{"compound": "CdMnTe2", "space_group": "R3m", "system": "(01-18) surface", "method": "r2SCAN+rVV10", "surface energy [J/m2]": 0.44}
{"compound": "Zn4MnTe4Se", "space_group": "#82", "method": "r2SCAN", "volume [Å³/atom]": 27.9}
{"compound": "Dy5Pb3N", "space_group": "#193", "method": "HSE06", "remark": "4f levels left out", "calculated band gap [eV]": 0.00}
{"compound": "Zn2SeS", "space_group": "R3m", "system": "(11-20) surface", "method": "r2SCAN", "surface energy [J/m2]": 0.45}
{"compound": "CdAlAsSe", "space_group": "Pmn21", "method": "HSE06", "calculated band gap [eV]": 1.97}
{"compound": "aluminum arsenate (AlAsO4)", "space_group": "#82", "system": "temperature: 300", "method": "self-consistent phonons (a learned potential corrected by r2SCAN, on DFT's structure as the potential relaxed it when warm)", "lowest static frequency in the superlattice at 300 K by SCPH in a potential corrected to r2SCAN [cm⁻¹]": 42, "static frequency of the softest mode that doubles the cell at 300 K by SCPH in a potential corrected to r2SCAN [cm⁻¹]": 42, "static frequency of the lowest optical mode at Γ at 300 K by SCPH in a potential corrected to r2SCAN [cm⁻¹]": 142, "static frequency of the lowest optical mode at Γ, if it's polar, at 300 K by SCPH in a potential corrected to r2SCAN [cm⁻¹]": 142, "anharmonicity σ, with zero-point motion, at 300 K by SCPH in a potential corrected to r2SCAN": 0.22, "vibrational free energy at 300 K by SCPH in a potential corrected to r2SCAN [meV per atom]": 61.3}
{"compound": "CaMn2SnO6", "space_group": "#146", "method": "HSE06", "formation energy [eV/atom]": -2.04}
{"compound": "ThCu2Sn", "space_group": "#194", "system": "(11-20) facet", "method": "r2SCAN", "surface energy [J/m2]": 1.44}
{"compound": "CoNi3Si4", "space_group": "#11", "method": "the RPA on formation and cohesion (on r2SCAN's orbitals)", "cohesive energy by the RPA [eV per atom]": 4.75}
{"compound": "rhombohedral PrNiO3", "method": "r2SCAN+DMFT at 600 K", "remark": "4f levels left out", "magnetic ions' share of the states at the poorer edge of that gap [%]": 0.00}
{"compound": "TbFe4Al8", "space_group": "#139", "method": "r2SCAN", "remark": "4f moments left out", "largest atomic moment [μB]": 2.01, "magnetisation [T]": 0.43, "size of the spin polarisation at Fermi level [%]": 45, "lead of parallel spins over the best other order [meV per magnetic atom]": 8}
{"compound": "Fe6CoGe", "space_group": "#166", "system": "(11-20) facet", "method": "r2SCAN", "work function [eV]": 4.78}
{"compound": "FeCo3B4", "space_group": "#6", "method": "r2SCAN", "formation energy [eV/atom]": -0.26}
{"compound": "G-phase Ti6Ni7Al16", "system": "(100) facet, ISPIN = 1", "method": "r2SCAN", "surface energy [J/m2]": 2.12}
{"compound": "Ti3MoRh", "space_group": "#63", "method": "r2SCAN", "mass that the first step takes up as H2 [%]": 0.38}
{"compound": "Mg3MnNi2", "space_group": "#227", "method": "r2SCAN", "density [g/cm³]": 4.33, "energy above competing phases [meV/atom]": -11, "cohesive energy [eV/atom]": 3.11, "states at Fermi level [per eV per atom]": 0.55}